Computed values

Crystal  Symmetry  System  Method  Remark  Result  measured
Tl3SiTe3  P-1  -  Boltzmann equation in r²SCAN+rVV10  -  average phonon linewidth-to-frequency ratio at 300 K from the Boltzmann transport equation with r2SCAN 8.70 %  -
Ag₂MgGeTe₄  I4̄, no. 82  temperature: 300  Boltzmann equation in r²SCAN  -  orientation-averaged phonon thermal conductivity at 300 K from r²SCAN Boltzmann transport calculations 1.05 W/m-K; κ_lat along the lowest-conductivity axis (T = 300 K, BTE, r²SCAN) 1.03 W/m-K; κ_L anisotropy (max/min) at 300 K from the r²SCAN phonon BTE 1.08; average phonon linewidth-to-frequency ratio at 300 K from the Boltzmann transport equation with r2SCAN 4.01 %; off-diagonal fraction κ_OD/κ_L at 300 K (BTE, r2SCAN) 7.49 %  -
LaScCd  P4/nmm, no. 129  -  r2SCAN  the magnetic order is undecided  site magnetic moment (max.) 0.06 μB; J_s 0.02 T; energy of the lowest non-ferromagnetic order relative to the ferromagnetic state 3 meV per magnetic atom  -
SrScIO₆  P3̄1c, no. 163  -  r2SCAN  -  theoretical band-gap energy 3.41 eV  -
HgCdTeSe  R3m, no. 160  -  r²SCAN+rVV10  -  mean free path above which phonons carry half of the heat at 300 K (Boltzmann transport, r²SCAN) 7.4 nm; r2SCAN BTE 4ph share of heat-carrying phonon scattering at T = 300 K 46.3 %  -
BaIn2Sb4  Pnma  -  r2SCAN  -  ΔE_f -0.51 eV per atom  -
Ca₃(BO₃)P  P6₃/mmc, no. 194  -  HSE06  -  theoretical band-gap energy 3.35 eV  -
β1-PdZn  -  -  r2SCAN  -  λ⟨ω²⟩ 43.8 meV²; ω_log (r2SCAN, with any SOC correction) 13.2 meV  -
NaMnF₄  P2₁/c, no. 14  -  HSE06  -  theoretical smallest direct gap 4.20 eV; density 3.24 g cm⁻³; E_compound − E_competing phases -25 meV per atom  -
α-bismuth telluride  -  -  r²SCAN+rVV10  -  ΔE_f -0.27 eV per atom  formation enthalpy -77.4 kJ/mol (298 K)
CsHgI₃  Pmma, no. 51  -  r²SCAN+rVV10  -  theoretical band-gap energy 1.95 eV  -
Ti2TaTl  P4/mmm  -  r2SCAN  -  ΔE_f -0.04 eV per atom  -
In₇GeIrO₈  F4̄3m, no. 216  -  HSE06  -  theoretical band-gap energy 1.41 eV  -
Ge₂Te₃  P3̄m1, no. 164  (0001) face  r²SCAN+rVV10  -  surface energy σ 0.19 J/m²  -
Cu2InAlTe4  I-4  -  r2SCAN  -  LTC in the direction of easiest heat flow at 300 K from the phonon Boltzmann equation at the r2SCAN level 7.63 W/m-K  -
Ag₂HgGeTeS₃  P1, no. 1  -  HSE06  -  theoretical smallest direct gap 1.45 eV  -
Ba₃Ir(CN)₃  P6₃/m, no. 176  -  strained cells' levels (r²SCAN, without spin-orbit coupling)  -  hole deformation potential Ξ_h 1.7 eV  -
Al2GeSe  I-42d  gap: HSE06, wavelength: 589, thickness: 500  r²SCAN+rVV10  -  theoretical E_P at the smallest direct gap 0.08 eV  -
Mn₃O₅(OH)  Cm, no. 8  -  harmonic phonons (r²SCAN, with PBEsol+U's Born charges)  -  r2SCAN ZPE 100.9 meV per atom; maximum phonon energy ħω_max (r²SCAN) 3576 cm⁻¹; lowest cell-doubling phonon frequency (r2SCAN, negative if imaginary) 64 cm⁻¹; upper edge divided by lower edge of the lowest-frequency gap in the r2SCAN phonon spectrum (set to 1 without a gap) 3.92; r2SCAN harmonic volumetric specific heat at 298 K 3.016 MJ/(m³·K)  -
lead sesquioxide (Pb₂O₃)  P2₁/c, no. 14  -  a fit to the RPA's screening (on r²SCAN's bands)  -  inverse screening length 1.30 Å⁻¹  -
BaYAgSe₃  Cmcm, no. 63  -  AMSET (on HSE06's bands)  -  electron mobility in the photodiode 19.1 cm²/(V s); hole mobility in the photodiode 21.9 cm²/(V s)  -
TiAuAl  P6₃/mmc, no. 194  -  r2SCAN  -  net magnetic moment μ 0.00 μ_B/atom  -
cubic silver molybdate  -  -  HSE06  -  net magnetic moment μ 0.00 μ_B/atom  -
epsilon-nickel nitride  -  -  r2SCAN  -  root-mean-square band velocity at E_F 2.49 10⁵ m/s; a-axis plasma energy ħω_p 2.56 eV; b-axis plasma frequency 2.56 eV; ħω_p,c 3.81 eV  -
manganese niobate (MnNb₂O₆)  Pbcn, no. 60  -  derived from Berry phases for the Born charges (r²SCAN+U)  -  largest principal value of Z*(Nb) 7.11 e  -
SrSc2  I4/mmm  -  r2SCAN  -  net magnetic moment μ 0.00 μ_B/atom  -
SbTe5  P2/m  -  r2SCAN  -  current spin polarization P (majority minus minority) 0.00 %; minimum plasma frequency over all directions 2.16 eV; maximum plasma frequency over all directions 8.20 eV; resistivity × mean free path (ρλ) 13.7 10⁻¹⁶ Ω m²; product of bulk resistivity and mean free path along the most favourable axis 8.9 10⁻¹⁶ Ω m²; ρλ along the worst axis 105.9 10⁻¹⁶ Ω m²  -
Ca₂TaMoO₆  P2₁/c, no. 14  (100) face  r²SCAN+U  -  surface energy σ 1.56 J/m²  -
Y₃HfN₄  C2/m, no. 12  spin-orbit: if heavy  the Boltzmann equation for a metal (on r²SCAN's electron-phonon coupling, with PBEsol's spin-orbit correction)  -  phonon-limited electrical resistivity at 300 K 15.90 uOhm cm; ρ_ph(300 K) along the best-conducting direction (r2SCAN, SOC-corrected where applicable) 15.59 uOhm cm; resistivity along the most resistive direction divided by that along the least resistive (r²SCAN, any spin-orbit correction included) 1.04; conduction-electron mean free path at 300 K calculated with r2SCAN plus any correction for spin-orbit interaction 13.0 nm; electron transport relaxation time τ_tr at 300 K (Drude model, r2SCAN, incl. any SOC correction) 14.3 fs; r2SCAN resistivity of a square wire of width 8 nm at 300 K, including any spin-orbit correction 37.3 uOhm cm  -
Sc₆CN₂  C2/m, no. 12  -  r2SCAN  -  ρ_ph(300 K) along the best-conducting direction (r2SCAN, SOC-corrected where applicable) 20.09 uOhm cm  -
Ag₃Te₂S  Cmcm, no. 63  (130) face  r²SCAN+rVV10  -  WF 5.29 eV  -
Hf3Te2  I4/mmm  -  anisotropic Eliashberg theory in PBEsol, with spin-orbit coupling  -  Tc within anisotropic Migdal-Eliashberg theory (SOC included) 0.1 K  -